1. SnZnSSe, two-dimensional structure: HSEsol computed band gap 0.57 eV
2. HfFeGe (P$\bar{6}$2m, no. 189): PBE computed band gap 0.00 eV
3. Li$_2$PdH$_4$ (I4/mmm, no. 139), biaxially strained by -1.5% in the (001) plane: r2SCAN computed band gap 1.68 eV
4. SnSi2CGe2 (P3m1), at 10 GPa: WC+SOC computed band gap 0.00 eV